We ran r²SCAN on Mg5Pd6Sn intermetallic (Cmmm) and found that its elastic tensor component C11 is 184 GPa, its elastic tensor component C12 is 44.4 GPa, its elastic tensor component C13 is 102 GPa, its elastic tensor component C22 is 183 GPa, its elastic tensor component C23 is 104 GPa and its elastic tensor component C33 is 126 GPa.
We ran r²SCAN+rVV10 on stannous fluoride (Cc) (remark: elastically unstable) and found that its elastic tensor component C44 is 6.0 GPa, its elastic tensor component C55 is 8.6 GPa, its elastic tensor component C66 is 3.9 GPa, its elastic tensor component C15 is 1.4 GPa, its elastic tensor component C25 is 0.9 GPa and its elastic tensor component C35 is 5.0 GPa.
We ran r²SCAN on antiperovskite Ca3PbO and found that its elastic tensor component C11 is 117 GPa, its elastic tensor component C12 is 28.3 GPa and its elastic tensor component C44 is 54.7 GPa.
We ran r²SCAN on Y6C2SeS3 (C2/m) and found that its elastic tensor component C11 is 202 GPa, its elastic tensor component C12 is 38.8 GPa, its elastic tensor component C13 is 51.3 GPa, its elastic tensor component C22 is 197 GPa, its elastic tensor component C23 is 71.1 GPa and its elastic tensor component C33 is 174 GPa.
We ran r²SCAN on V6GaSn intermetallic (Pm-3) and found that its elastic tensor component C11 is 241 GPa, its elastic tensor component C12 is 67.2 GPa and its elastic tensor component C44 is 63.8 GPa.
When HgAs2 (C2/m) is calculated with r²SCAN+rVV10, the elastic tensor component C11 is 43.9 GPa, the elastic tensor component C12 is 19.8 GPa, the elastic tensor component C13 is 43.9 GPa, the elastic tensor component C22 is 96.1 GPa, the elastic tensor component C23 is 32.7 GPa and the elastic tensor component C33 is 80.4 GPa.
We ran r²SCAN+rVV10 on rhombohedral GST-427 and found that its elastic tensor component C11 is 95.3 GPa, its elastic tensor component C12 is 18.2 GPa, its elastic tensor component C13 is 22.9 GPa, its elastic tensor component C33 is 52.2 GPa, its elastic tensor component C44 is 30.4 GPa and its elastic tensor component C14 is 13.2 GPa.
We ran r²SCAN on Sr3ZnIn (Cmcm) and found that its elastic tensor component C11 is 48.8 GPa, its elastic tensor component C12 is 14.1 GPa, its elastic tensor component C13 is 7.3 GPa, its elastic tensor component C22 is 32.1 GPa, its elastic tensor component C23 is 13.6 GPa and its elastic tensor component C33 is 48.8 GPa.
We ran r²SCAN on Sr2MgPd3Sn4 intermetallic (P-4m2) and found that its elastic tensor component C11 is 104 GPa, its elastic tensor component C12 is 38.4 GPa, its elastic tensor component C13 is 61.6 GPa, its elastic tensor component C33 is 102 GPa, its elastic tensor component C44 is 24.5 GPa and its elastic tensor component C66 is 22.9 GPa.
When Mg5MnSe6 (C2/m) is calculated with r²SCAN, the elastic tensor component C46 is -1.5 GPa.
We ran r²SCAN on Y4SnGe2 (yttrium tin germanide) (I-42d) and found that its elastic tensor component C11 is 139 GPa, its elastic tensor component C12 is 29.7 GPa, its elastic tensor component C13 is 30.3 GPa, its elastic tensor component C33 is 152 GPa, its elastic tensor component C44 is 36.5 GPa and its elastic tensor component C66 is 29.5 GPa.
When CaPtSn intermetallic (Pnma) is calculated with r²SCAN, the elastic tensor component C44 is 43.2 GPa, the elastic tensor component C55 is 21.7 GPa and the elastic tensor component C66 is 26.3 GPa.
When Ag5AuZn6 intermetallic (Immm) is calculated with r²SCAN, the elastic tensor component C11 is 168 GPa, the elastic tensor component C12 is 109 GPa, the elastic tensor component C13 is 58.8 GPa, the elastic tensor component C22 is 111 GPa, the elastic tensor component C23 is 110 GPa and the elastic tensor component C33 is 168 GPa.
When AgAu6 intermetallic (R-3) is calculated with r²SCAN (remark: elastically unstable), the elastic tensor component C11 is 191 GPa, the elastic tensor component C12 is 121 GPa, the elastic tensor component C13 is 100 GPa, the elastic tensor component C33 is 230 GPa, the elastic tensor component C44 is 13.4 GPa and the elastic tensor component C14 is 14.7 GPa.
We ran r²SCAN on monoclinic Cu2SiS3 (Cc) and found that its elastic tensor component C11 is 152 GPa, its elastic tensor component C12 is 60.2 GPa, its elastic tensor component C13 is 51.9 GPa, its elastic tensor component C22 is 157 GPa, its elastic tensor component C23 is 53.7 GPa and its elastic tensor component C33 is 157 GPa.
We ran r²SCAN+rVV10 on CuTeSe4 (P2/c) and found that its elastic tensor component C46 is -0.1 GPa.
We ran r²SCAN+rVV10 on C24H16Cu4N30 (P-1) and found that its elastic tensor component C11 is 36.7 GPa, its elastic tensor component C12 is 17.9 GPa, its elastic tensor component C13 is 15.7 GPa, its elastic tensor component C22 is 21.0 GPa, its elastic tensor component C23 is 7.7 GPa and its elastic tensor component C33 is 24.7 GPa.
When ordered Hf0.2Zr0.8Fe (P4/mmm) is calculated with r²SCAN, the elastic tensor component C11 is 260 GPa, the elastic tensor component C12 is 70.2 GPa, the elastic tensor component C13 is 60.5 GPa, the elastic tensor component C33 is 259 GPa, the elastic tensor component C44 is 41.8 GPa and the elastic tensor component C66 is 50.2 GPa.
We ran r²SCAN on Sr2PdPt4In3 intermetallic (P-4m2) and found that its elastic tensor component C11 is 113 GPa, its elastic tensor component C12 is 74.8 GPa, its elastic tensor component C13 is 89.6 GPa, its elastic tensor component C33 is 145 GPa, its elastic tensor component C44 is 24.9 GPa and its elastic tensor component C66 is 34.2 GPa.
When Cs2SnTe4 (cesium tin telluride) (Pnma) is calculated with r²SCAN+rVV10, the elastic tensor component C44 is 7.6 GPa, the elastic tensor component C55 is 9.5 GPa and the elastic tensor component C66 is 10.9 GPa.
We ran r²SCAN+U on Cs3NiF7 (cesium nickel fluoride) (P4/mbm) and found that its elastic tensor component C11 is 32.0 GPa, its elastic tensor component C12 is 24.1 GPa, its elastic tensor component C13 is 20.6 GPa, its elastic tensor component C33 is 52.6 GPa, its elastic tensor component C44 is 15.6 GPa and its elastic tensor component C66 is 15.4 GPa.
We ran r²SCAN+rVV10 on CuIn2Se4 (copper indium selenide) (I-4) and found that its elastic tensor component C11 is 49.8 GPa, its elastic tensor component C12 is 35.4 GPa, its elastic tensor component C13 is 32.4 GPa, its elastic tensor component C33 is 49.4 GPa, its elastic tensor component C44 is 19.7 GPa and its elastic tensor component C66 is 20.3 GPa.
We ran r²SCAN on Dy3SbO3 (C2/m) and found that its elastic tensor component C11 is 172 GPa, its elastic tensor component C12 is 82.8 GPa, its elastic tensor component C13 is 67.0 GPa, its elastic tensor component C22 is 209 GPa, its elastic tensor component C23 is 82.2 GPa and its elastic tensor component C33 is 160 GPa.
We ran r²SCAN+rVV10 on cesium tribromide (Pnma) and found that its elastic tensor component C11 is 17.6 GPa, its elastic tensor component C12 is 5.6 GPa, its elastic tensor component C13 is 15.7 GPa, its elastic tensor component C22 is 21.3 GPa, its elastic tensor component C23 is 4.7 GPa and its elastic tensor component C33 is 20.8 GPa.